First-principles data

Ru3CuAl8 (C2/m) by r²SCAN → atomic volume 13.8 Å3/atom
barium gold phosphide (Ba2AuP) (Fm-3m) by HSE → effective mass of electrons 0.16 mₑ
GaAlPSb (Pm) by HSE → calculated max. energy gap near EF 0.693 eV, calculated HOMO-LUMO energy gap ΔEHL 0.693 eV
Nb-Pd compound Nb2Pd3 (Fmmm) by MS-B86bl → density of states within about 0.4 eV of the Fermi energy 0.722 states/eV per atom
FeSi2 (Cmce), Pd substituting for Si (site 2 of 2), 1 in 16 by HSE12 → calculated max. energy gap near EF 0.936 eV, calculated HOMO-LUMO energy gap ΔEHL 0.936 eV [measured: FeSi2 (β, Cmce): band gap 0.83 eV (single crystal, indirect, p-type, extrapolated to 0 K, exciton binding energy of 12.6 meV assumed, optical absorption)]
lead cadmium tin telluride (Pb2CdSnTe4) (R3m), (11-20) facet, 4.5 Å film by HSE → average nearest-neighbour interatomic distance 2.940 angstrom, separation of the film's two opposite outermost atomic planes 2.588 angstrom, shortest interatomic distance 2.887 angstrom
nickel bismuth oxide (NiBi2O6) (Pnnm), V(Ni)⁰ center, 36-atom cell, from the pure elements by LDA (remark: doubtful: it includes the strain energy of another functional's geometry) → E_f 6.38 eV
scandium gallium aluminum nitride (ScGa3Al2N6) (R3), Ga(i)⁰ center, 48-atom cell by r²SCAN → maximum host-atom displacement Δr_max 1.110 angstrom
Y8CP3S4 (R-3m), Lu substituting for Y (next to 1 C, 2 P and 3 S), 1 in 16 by HSE → density of states within about 0.4 eV of the Fermi energy 0.233 states/eV per atom
lanthanum bismuth indium oxide (LaBi3In4O12) (Pm) by MACE-MPA-0 (machine-learned potential) → atomic volume 14.3 Å3/atom
ZnAcPO (P4/nmm), S(P) center, 1 in 8 by r2SCAN+D3(BJ)-ATM (remark: doubtful) → ΔE_sub -0.47 eV
3R-NbSe2 (R3m), Ta substituting for Nb, 25% Ta by rVV10 (remark: doubtful: the cells may differ in a second way, such as a distortion that only some of them made, so their differences needn't come from the stated change) → density of states within about 0.4 eV of the Fermi energy 0.714 states/eV per atom
ZnPbSe2 (P4/mmm) by GGA-PBEsol → density of states within about 0.4 eV of the Fermi energy 0.230 states/eV per atom, formation energy referenced to the Fm-3m phases of PbSe and ZnSe 159.8 meV atom⁻¹
Ni-Cu compound NiCu5 (Amm2), (010) facet, 3.8 Å film by vdW-DF2 → density of states within about 0.2 eV of the Fermi energy 0.440 states/eV per atom, spin polarization P close to the Fermi level -17.77 %, maximum site-projected spin moment 0.473 μB
Zr-Pd-Al compound Zr2Pd9Al (P4/mmm), Hf(Zr) center, 1 in 4 by HSE03 → density of states within about 0.4 eV of the Fermi energy 0.189 states/eV per atom
La3Se2S (P-3m1), Se(i)⁰ center, 24-atom cell by vdW-DF3-opt2 → density of states within about 0.4 eV of the Fermi energy 0.498 states/eV per atom
Cd3HgS4 (P-43m), Ga substituting for Hg, 1 in 4 by r²SCAN (remark: doubtful) → ΔE_sub -0.53 eV
Sr-Pd compound Sr2Pd (Pnma), (001) facet, 14.5 Å film by GGA-PBEsol → specific surface energy 0.48 J/m²
zirconium ruthenium silicide (ZrRu2Si2) (I4/mmm), Si(Zr)⁰ center, 25-atom cell by r²SCAN → density of states within about 0.4 eV of the Fermi energy 0.422 states/eV per atom
tantalum bismuth sulfide (Ta4BiS7) (C2/m), close pair by r²SCAN → density of states within about 0.4 eV of the Fermi energy 0.476 states/eV per atom
TiVO4 (I41md) by PBEsol+DMFT → largest paramagnetic-state d-shell local moment at long times 0.748 μB, highest instantaneous on-site magnetic moment of the d electrons 1.575 μB
Ba-Ag-Ga compound Ba3Ag8Ga3 (P-1), V(Ag)⁰ center (next to 4 Ag, 5 Ba and 1 Ga), 28-atom cell, from the pure elements by GGA-PBEsol → E_f 0.47 eV
La-Zn compound La3Zn2 (I4/mmm) by r2SCAN+rVV10 → atomic volume 27.9 Å3/atom
HgZnMg2Se2Te2 (Amm2) by GGA-PBEsol → average distance between Mg and its 4 nearest neighbours 2.674 angstrom
Ba3OS2 (P-3m1), neutral O interstitial, 24-atom cell by evGW0@r2SCAN → calculated max. energy gap near EF 3.305 eV, calculated HOMO-LUMO energy gap ΔEHL 3.305 eV
niobium germanide (Nb3Ge2) (P4/mbm) by optB88-vdW (remark: doubtful: it includes the strain energy of another functional's geometry) → formation energy per atom -0.30 eV/atom
Ca2RhPt3Si4 (C222), As substituting for Si (site 3 of 3), 1 in 12 by HSE → ΔE_sub 0.40 eV
magnesium cadmium zinc oxide (MgCd2ZnO4) (C2/m) by HSE → calculated max. energy gap near EF 2.117 eV, calculated HOMO-LUMO energy gap ΔEHL 2.117 eV
TiIr2In (P4/mmm), (110) surface, 4.2 Å film by r2SCAN+rVV10 → E_vac − EF 4.67 eV
PdIn (Pm-3m) by MVS → density of states within about 0.4 eV of the Fermi energy 0.313 states/eV per atom
Au-Ag-Sn compound Au4Ag3Sn2 (C2/m), (100) facet, 8.7 Å film by r²SCAN → specific surface energy 0.63 J/m²
Mn2Al5 (R-3m), neutral Mn vacancy, 28-atom cell by MGGAC → density of states within about 0.4 eV of the Fermi energy 0.354 states/eV per atom